Simulation summary

Task: estimate the r2SCAN on HSE06 geometries result for the Y_La-Zr_La complex in A-type lanthanum sesquioxide (charge 0, spin 1/2, about Cs symmetry, nucleus: Y with 6 O at 2.25 to 2.41 Å, part of the defect, 3.95 Å from the atom with the most spin) (remark: this charge is never the stable one; the isotropic part lacks core polarization).
Answer: isotropic ⁸⁹Y hyperfine coupling a -6.23 MHz and axial ⁸⁹Y hyperfine coupling b (A∥ = a + 2b) -0.26 MHz

Task: estimate the r2SCAN-D4//ωB97X-D3(BJ) result for the gas-phase dissociation Hf(NiPr2)(OMe)3 → Hf(OMe)3 + NiPr2 (remark: not checked against measurements).
Answer: bond dissociation energy at 0 K 3.70 eV

Q: What does r2SCAN give for an ordered alloy with Ti on 1 of 16 Ge sites in Ge (Fd-3m) (neutral Ge15Ti cell of symmetry F-43m, in shear on (111) along [11-2], other stresses relaxed)?
A: The distance between the Ge-Ge neighbours that the load stretches most (at 0% shear strain) is 2.461 Å, the distance between the Ge-Ge neighbours that the load stretches most (at 1.4% shear strain) is 2.465 Å, the distance between the Ge-Ge neighbours that the load stretches most (at 3.5% shear strain) is 2.472 Å, the distance between the Ge-Ge neighbours that the load stretches most (at 7% shear strain) is 2.482 Å, the distance between the Ge-Ge neighbours that the load stretches most (at 10.5% shear strain) is 2.495 Å and the distance between the Ge-Ge neighbours that the load stretches most (at 14% shear strain) is 2.510 Å.

Task: estimate the r2SCAN result for La on Hf's site next to Si on Hf's site in monoclinic HfO2 (P21/c) (charge -1).
Answer: Bader charge of O (mean over 2 atoms 1.4 Å from the defect's centre) -1.48 e, Bader charge of O (one atom 2.4 Å from the defect's centre) -1.49 e, Bader charge of O (mean over 2 atoms 2.7 Å from the defect's centre) -1.31 e, Bader charge of O (one atom 3.0 Å from the defect's centre, the lower in value of 2 sorts there) -1.51 e, Bader charge of O (one atom 3.0 Å from the defect's centre, the higher in value of 2 sorts there) -1.30 e and Bader charge of O (one atom 3.1 Å from the defect's centre) -1.35 e

Q: What does harmonic transition-state theory on optB88-vdW//rev-vdW-DF2 give for the reaction C2H2* → CHC* + H* on Al/Cu-terminated η2-CuAl(001) (axes b < c < a) (remark: the same calculation in rev-vdW-DF2 missed its lab check on barriers)?
A: The log10 of the forward rate constant in s⁻¹ (200 °C) is -3.2, the log10 of the forward rate constant in s⁻¹ (300 °C) is -0.3, the log10 of the forward rate constant in s⁻¹ (400 °C) is 1.6, the log10 of the backward rate constant in s⁻¹ (300 °C, per site at unit coverages) is 5.5 and the log10 of the reaction probability per collision from the gas (300 °C) is 0.0.

Q: What does r2SCAN+rVV10 give for silicon (100) surface, initially bare with p(2×2) buckled dimers, with 1.7 × 10¹⁴ S atoms/cm² adsorbed (1.18 nm² surface cell) (remark: this method missed its lab check on level shifts)?
A: The highest occupied level of the slab's upper half (relative to vacuum) is -5.45 eV and the lowest unoccupied level of the slab's upper half (relative to vacuum) is -4.85 eV.

Task: estimate the PBEsol on HSE06 geometries result for Mg on Si's site next to interstitial Li in alpha-quartz SiO2 (P3221) (charge +1, spin 1, about C2 symmetry, nucleus: Si with 4 O at 1.60 to 1.64 Å, 3.3 Å from the atom with the most spin, mean of 2 alike) (remark: the ground state is unsure).
Answer: net spin on the atom (in its Voronoi cell) 0.000 electrons

Q: What does r2SCAN+rVV10 give for the reaction Ta-O + CH3OH → Ta-OCH3 + H-O of one molecule with one Ta-O bond in amorphous Ta2O5 (at one 1.9 Å bond picked for a low transition state, with the attacked Ta bonded to 6 O, and the leaving O to 2 Ta at an angle of 130° to the bond) (remark: a learned potential made the glass)?
A: The calculated gap of the cell at Γ (before the molecule comes) is 3.66 eV and the calculated gap of the cell at Γ (with the molecule beside it, before it reacts) is 3.68 eV.

Q: What does DD-PBE0 on HSE06 geometries give for the Ga_Al-Y_Al complex in corundum (aluminum(III) oxide) (charge +1, spin 1/2, about C1 symmetry, nucleus: O with 3 Al at 1.87 to 2.00 Å, with the most spin)?
A: The isotropic ¹⁷O hyperfine coupling a is -51.8 MHz, the axial ¹⁷O hyperfine coupling b (A∥ = a + 2b) is -116 MHz, the quadrupole coupling eQVzz/h of ¹⁷O is -12.5 MHz and the net spin on the atom (in its Voronoi cell) is 0.731 electrons.

Task: estimate the r2SCAN result for an O atom (bonded to 3 Ga at 1.82 to 1.97 Å) in amorphous In-Ga-Zn oxide (In:Ga:Zn = 1:4:1) (defect-free, quenched sample 5) (remark: such values missed their lab check; a learned potential made the glass).
Answer: quadrupole coupling C_Q of ¹⁷O 5.70 MHz and field-gradient asymmetry η 0.34

Q: What does PBEsol with spin-orbit coupling give for monolayer HfOF2 in the NbOI2 structure (initialized with a polar distortion and relaxed) (remark: not checked against measurements; it has no polar well)?
A: The valence band maximum relative to the vacuum above (at Γ) is -6.716 eV and the conduction band minimum relative to the vacuum above (at Γ) is -3.154 eV.

Task: estimate the result of a mean-field microkinetic model on RPBE//rev-vdW-DF2 (worse than guessing on published processes) for thermal ALD of Ir on Ir(211) from Ir(EtCp)(cod), then H2O (doses: 10 Pa for 2 s then 100 Pa for 10 s, with 5 s purges, cod: 1,5-cyclooctadiene) (remark: this model missed its lab check; every site acts as a step edge in the model; the precursor already loosens a ligand as it lands; the model has no sink for the precursor's carbon, so any that stays limits growth; self-limited growth).
Answer: net Ir growth per cycle (400 °C) 0.60 atoms/nm²